Computed values

Task: estimate the HSE06-D3(BJ)//r2SCAN+rVV10 result for the reaction BH3(g) → BH2* + H* (dissociative adsorption) at the two atoms of one dimer (bare Si and bare Si) on clean Si(001)-2×1, with one C atom in the nearest like top site that isn't bonded to the site (2.36 nm² cell) (remark: not checked against measurements).
Answer: adsorption energy prior to reaction, negative for binding -2.15 eV and reaction energy from separated reactants to product -2.10 eV

Q: What does PBE0-D3(BJ)/SMD//B3LYP-D4 with 12 explicit outer waters give for the reaction [Ta(HPO4)(OH)3(H2O)2] + H3PO4 ⇌ [Ta(H2PO4)2(OH)3(H2O)] + H2O in aqueous solution (ligand, in any protonation state: phosphate) (remark: not checked against measurements, and ωB97M-V/SMD's mean absolute error on binding constants is 1.8 log units)?
A: The decimal logarithm of the equilibrium constant K at 25 °C is -1.6.

Task: estimate the ωB97X-D3(BJ) result for gaseous GaH3(C2H4) (name: (ethylene)trihydridogallium).
Answer: Hirshfeld atomic charge of Ga 0.26 e, Hirshfeld atomic charge of each terminal H bound to the Ga centre -0.14 e and stockholder (Hirshfeld) charge on the coordinated ethene 0.16 e

Q: What does LAK on r2SCAN geometries give for an In atom (bonded to 5 O; 3.54 Å from the defect) at an O vacancy (charge +2; the missing O was bonded to 1 In and 2 Ga; nearest metals Ga at 2.1 Å, In at 2.4 Å, Ga at 2.6 Å, In at 3.3 Å and In at 3.3 Å) in amorphous In-Ga-O with In:Ga = 2:1 (remark: such values missed their lab check, which had only other elements; a learned potential made the glass)?
A: The QCC C_Q for In-115 is 210 MHz.

Task: estimate the hybrid DFT (HSE06) result for a Mn_Ga center in beta-Ga2O3 (charge +1, spin 3/2, on the Ga site with 6 O at a mean 2.00 Å, about Cs symmetry, nucleus: Ga with 6 O at 1.92 to 2.13 Å, 3.06 Å from the atom with the most spin, mean of 2 alike) (remark: the isotropic part lacks core polarization).
Answer: gallium-69 hyperfine parameter along the principal axis of weakest coupling 16.5 MHz, ⁶⁹Ga principal hyperfine coupling constant (second largest in magnitude) 16.8 MHz and largest-magnitude principal value of the ⁶⁹Ga hyperfine tensor 20.2 MHz

Task: estimate the DFT (r2SCAN) result for a Ga atom (bonded to 5 O; 3.61 Å from the defect) at interstitial H (charge -1; as a hydroxyl; nearest metals Ga at 2.2 Å, In at 2.6 Å, In at 2.6 Å, Zn at 2.9 Å and In at 3.4 Å) in amorphous InGaZnO4 (cooled at 270 K/ps) (remark: not checked against measurements; a learned potential made the glass; it may ionize in a larger cell; metals trap two of the electrons, and in HSE06 such forms are almost never as stable as charge +1; without the cell's charged background, about 0.2 eV higher per unit of positive charge; with the core hole its sign may differ).
Answer: Ga 1s binding energy shift in the initial-state approximation, relative to the Ga mean in the pristine film 0.58 eV and Ga 1s binding energy shift without final-state effects, relative to the same atom in the absence of the defect 0.00 eV

Task: estimate the r2SCAN+rVV10//rev-vdW-DF2 result for *CHCHCH → *C2H2 + *CH on the Si-terminated (111) facet of NiSi2 (remark: the same calculation in rev-vdW-DF2 missed its lab check).
Answer: activation barrier relative to the adsorbed reactant 2.66 eV

Task: estimate the hybrid DFT (HSE06) result for N on Ge's site in diamond-cubic Ge (Fd-3m) (at the measured lattice, charge 0, spin 1/2, about C3v symmetry, nucleus: Ge with 1 N at 2.12 Å and 3 Ge at 2.49 to 2.50 Å, with the most spin, mean of 3 alike) (remark: probably depends on the cell's size; sensitive to the k-mesh).
Answer: net spin within the atom's Voronoi cell 0.092 electrons, atomic s spin population ρs (PAW sphere) 0.016 electrons, atomic p spin population ρp (PAW sphere) 0.032 electrons and atomic d spin population ρd (PAW sphere) 0.001 electrons

Q: What does rev-vdW-DF2//r2SCAN+rVV10 give for bis(ethylcyclopentadienyl)ruthenium adsorbed on a full inhibitor layer of hexafluoroacetylacetone (enol) (bound by Hhfac → C5HO2F6* + ½ H2; 2.7 per nm²), less one molecule per cell, on Cu(111) (clean surface) (1.48 nm² supercell) (remark: not checked against measurements; the inhibitors move aside, over an unknown barrier)?
A: The E_ads of the molecule (negative = bound) is -1.10 eV.

Q: What does HSE06//r2SCAN+rVV10 give for originally adsorbate-free amorphous HfO2 following oxygen-to-bromine exchange (2.5 O removed per nm², 2 Br added per O removed) (1.20 nm² surface cell) (remark: a rebuilt layer, which a real surface needn't reach; one patch of a glass that a learned potential made)?
A: The surface-modification-induced change in vacuum level relative to the electrostatic potential at the slab center is 0.37 eV.

Q: What does transition-state theory on optB88-vdW//r2SCAN+rVV10 give for MoO2Cl2 adsorbed on a full inhibitor layer of butyl(dimethylamino)dimethylsilane (bound by SiMe2(nBu)(NMe2) → SiC8H20N* + ½ H2; 2.0 per nm²), less one molecule per cell, on Mo(110) (clean surface) (1.54 nm² supercell) (remark: not checked against measurements; with estimated vibrations)?
A: The Arrhenius activation energy Ea,des for desorption of the intact molecule, T = 400 °C is 4.56 eV, the decadic logarithm of the molecular desorption rate constant in s⁻¹ at 250 °C is -25.8, the decadic logarithm of the molecular desorption rate constant in s⁻¹ at 400 °C is -16.0 and the decadic logarithm of the molecular desorption rate constant in s⁻¹ at 550 °C is -9.8.

Task: estimate the rev-vdW-DF2 result for NH2* on Cl-precovered Rh(111), 6.0 Cl nm⁻² (surface cell area 1.01 nm²) (remark: this method missed its lab check on clean surfaces).
Answer: formation energy relative to NH3(g) and H2(g) -0.23 eV and ΔE_ads relative to the clean surface (positive = weaker adsorption) 0.25 eV